DFT results

InGa2As3 (Imm2), +1% biaxial strain in the (010) plane, other dimensions held; PBEsol; energy relative to the unstrained cell: 2.216 meV/atom; mean in-plane stress, positive in tension: 1.420 GPa
ordered Ge<sub>2</sub>Sn<sub>0.5</sub>Si<sub>0.5</sub>N<sub>4</sub> (R3m), +1% biaxial strain parallel to (0001), zero out-of-plane strain; PET-OMat-S+D3(BJ) (machine-learned potential); energy relative to the unstrained cell: 3.629 meV/atom; mean in-plane stress, positive in tension: 5.534 GPa
ordered BeZnS<sub>1.5</sub>Se<sub>0.5</sub> (P3m1); HSE06@PBE; calculated band gap: 3.13 eV
RuTiBa<sub>2</sub>O<sub>6</sub> (Pmm2); PBEsol; magnetic moment: 0.03 μB per atom
ordered Sn<sub>0.125</sub>Ge<sub>0.875</sub> (R3m), +3% (0001) biaxial strain; PBEsol; lattice constant a: 4.214 Å; lattice constant c: 39.65 Å; density: 5.124 g/cm³; mean distance to the nearest neighbour: 2.493 Å; shortest distance from Sn to its first shell of neighbours: 2.607 Å; longest distance from Sn to its first shell of neighbours: 2.650 Å
ordered Hg<sub>0.25</sub>Zn<sub>0.75</sub>S<sub>0.75</sub>Se<sub>0.25</sub> (P3m1), +1% strain applied along the [1-100] axis; optB88-vdW; electron effective mass: 0.12 electron masses
ordered CsFeCl<sub>1.5</sub>I<sub>1.5</sub> (Cm); MACE-MPA-0 (machine-learned potential) (remark: doubtful: it relaxed to a cell whose proportions differ from the given one's by over 8%); volume: 38.6 Å³ per atom
CrY<sub>2</sub>CaO<sub>6</sub> (R-3); LAK; magnetic moment: 0.20 μB per atom
PdCo4Si10 (I4/mmm); MACE-MPA-0 (machine-learned potential); elastic constant C44: 78.55 GPa
A15 V3Ga (Pm-3n); PBE; density of states within about 0.2 eV of the Fermi level: 1.803 states/eV per atom
WV<sub>7</sub>CN<sub>5</sub> (Amm2); PBE; volume: 10.0 Å³ per atom
GeSi4C5 (P3m1), on the lattice of SnSi4C5; PBE; elastic constant C33: 416.4 GPa; elastic constant C44: 140.0 GPa